Calculated properties

formula  case  theory  remark  energy cost of removal at the easiest site found, with any ligands abstracted from the surface [eV]
initially bare Si(100), with buckled dimers (p(2×2)), after adsorbing 1.7 Br per nm²  removal of one surface atom as SiBr(g), 1.18 nm² cell  HSE06//r2SCAN+rVV10  not checked against measurements; an upper bound  5.86
Si0.5Ge0.5(100)-(2×1), with one H on each dimer atom, after replacing 4.9 H per nm² by F  removal of one surface atom as GeF4(g), 1.23 nm² cell  rev-vdW-DF2//r2SCAN+rVV10  not checked against measurements; a rebuilt layer, which a real surface needn't reach; an upper bound; one random arrangement of the alloy  5.90
surface of amorphous InGaZnO₄, initially clean, with HF adsorbed at an areal density of 1.7 nm⁻²  removal of one surface atom as ZnF2(g), 1.16 nm² slab cell  r2SCAN+rVV10  not checked against measurements; a rebuilt layer, which a real surface needn't reach; an upper bound; one patch of a glass that a learned potential made  5.31
Al(110) surface carrying 4.4 adsorbed sulfur atoms per nm², with no termination before adsorption  removal of one surface atom as Al(g), 0.90 nm² slab cell  r2SCAN+rVV10  not checked against measurements; a rebuilt layer, which a real surface needn't reach; an upper bound  3.43